monoclinic Pb3B2O6 in C2/m, #12; r2SCAN with independent particles and HSE06's gap, where absorption reaches 1 per μm (remark: by direct transitions alone, 0.15 eV above the indirect gap); photon energy at α = 1 × 10⁴ cm⁻¹: 4.15 eV
hexagonal CaSHI in P63mc, #186; an optimally tuned hybrid with spin-orbit coupling; calculated VBM–CBM gap: 6.11 eV
orthorhombic Sc3SiS2 in Immm, #71; r²SCAN; ρph(300 K) along the most conductive axis: 15.46 μΩ·cm
orthorhombic HfSc3Si8 in Pmm2, #25; r²SCAN; G-modulus: 82 GPa; Young's modulus of elasticity: 194 GPa
Ba2SeO5 in Pnma; r²SCAN; calculated Kane energy EP of the lowest direct interband transition: 0.00 eV
monoclinic ordered ZnTe0.5S0.5 in Cm, #8; HSE06; calculated direct band gap: 2.10 eV
hexagonal In4RhNiTm3 in P-6, #174; r2SCAN+rVV10; G-modulus: 43 GPa; Young's modulus of elasticity: 112 GPa
stannite InZn2CuS4 in I-42m, #121; HSE06; calculated VBM–CBM gap: 2.06 eV
orthorhombic Zn2SrO3 in Cmc21, #36; HSE06; calculated direct band gap: 3.30 eV; calculated E_gap with SO coupling: 3.30 eV
tetragonal VZr5Sb2 in I4/mcm, #140; r²SCAN; ΔEf: -0.56 eV atom⁻¹
hexagonal Fe5Si3 in P63/mcm, #193; r2SCAN, with independent particles; film extinction coefficient at 248 nm: 1.66; thin-film refractive index (n) at λ = 248 nm: 2.53
orthorhombic Mo4Ti2Si5 in Ibam, #72; r²SCAN; bandwidth of hyperbolic dispersion: 0.00 eV; C*ab: 2; lightness index L*: 76.5; a* (CIE 1976 L*a*b*): 2; b* value: 1; lowest principal plasma energy: 1.73 eV
tetragonal Ta2K3O7 in I4/mmm, #139; r²SCAN; ħω_p,a: 1.70 eV; ωp (E ∥ b): 1.70 eV; c-axis plasma frequency: 0.07 eV
monoclinic MoNb4Se2S2 in C2/m, #12; r²SCAN; G-modulus: 57 GPa; Young's modulus of elasticity: 150 GPa
BiAsO4 in P21/c; HSE06; calculated direct band gap: 4.95 eV
Y4ZrRh5 in P4/mmm; r²SCAN; magnetic moment per atom: 0.00 μB/atom